Compound	Symmetry	Case	Method	Short-wavelength limit of anomalous group-velocity dispersion in a waveguide [nm]
trigonal Mg3Be12Al2N12	#162	-	MPB, on r2SCAN with the gap of HSE06	496
delta-BiB3O6	-	-	MPB, on r2SCAN with the gap of HSE06	585
triclinic Ba5Ti2N6	#2	-	MPB, on r2SCAN with the gap of HSE06	795
rhombohedral Sc2Hf5O13	#146	-	MPB, on r2SCAN with the gap of HSE06	514
orthorhombic Be5Ge2N6	#18	-	MPB, on r2SCAN with the gap of HSE06	505
orthorhombic Ag3PS4	#31	-	MPB, on r2SCAN with the gap of HSE06	730
MgBe7Te8	C2	-	MPB, on r2SCAN+rVV10 with the gap of HSE06	635
BeIn2S4	Pnma	-	MPB, on r2SCAN with the gap of HSE06	777
orthorhombic GaAl2BO6	#33	gap: G0W0	MPB, on r2SCAN with the gap of G₀W₀@r2SCAN	472
rhombohedral Sr2AlTa3O11	#167	-	MPB, on r2SCAN with the gap of HSE06	593
tetragonal CdBe2Te3	#136	-	MPB, on r2SCAN+rVV10 with the gap of HSE06	732
orthorhombic NaGeB6	#63	-	MPB, on r2SCAN with the gap of HSE06	573
hexagonal Th2ZrS6	#189	-	MPB, on r2SCAN+rVV10 with the gap of HSE06	2205
orthorhombic Hf2SnO6	#60	gap: HSE06	MPB, on r2SCAN with the gap of HSE06	543
CdZnS2	Pna21	-	MPB, on r2SCAN with the gap of HSE06	735
trigonal Ca6N3IBr2	#164	-	MPB, on r2SCAN with the gap of HSE06	760